First-principles data

transition-state theory on r2SCAN+rVV10 run on β-Si₃N₄(0001) functionalized with Si-H (6.0 nm⁻²) and NH (6.0 nm⁻²), reaction Si-H* + BuSH → Si-SBu* + H2 (BuSH = butanethiol), 1.50 nm² supercell, gas pressure 10 Pa (remark: not checked against measurements) finished: log10 of the prefactor of desorption of the gaseous product in s⁻¹ at 250 °C = 12.5, log10(k_des/s⁻¹) of the gaseous product at 250 °C = 12.9